1. gaseous NbFCl⁻, triplet, anion of: chlorofluoroniobium: ωB97X-D3(BJ) (remark: a ground state's spin is unsure) q_Hirshfeld(Nb) -0.24 e, q_Hirshfeld(F) -0.36 e, q_Hirshfeld(Cl) -0.40 e, spin population (Hirshfeld) of the niobium atom 2.00, spin population (Hirshfeld) of the fluorine atom 0.00, spin population (Hirshfeld) of the chlorine atom 0.01
2. bare W(110) vs. amorphous Si3N4 (4.3 nm⁻² NH2, 4.3 nm⁻² NH), initial uptake of MoF6 after the inhibitor 3-hexyne (100 Pa; a layer with a one-molecule gap in each cell wherever it stays), precursor pressure at the surface 10 Pa: transition-state theory on optB88-vdW//r²SCAN+rVV10 (no better than guessing on published processes) (remark: r2SCAN+rVV10 missed its lab check on sticking probabilities; first steps on ideal surfaces, not a film's selectivity; one patch of a glass that a learned potential made; the limits are for a further step that takes 1 s or no time; the slab has a lower form; this approach missed its lab check on selectivity; uptake on W(110) may be too high) lower bound on the base-10 logarithm of the uptake rate on W(110) relative to Si3N4 at 550 °C 1.4, upper bound on log10 of the uptake-rate ratio, W(110) to Si3N4, at 550 °C 2.4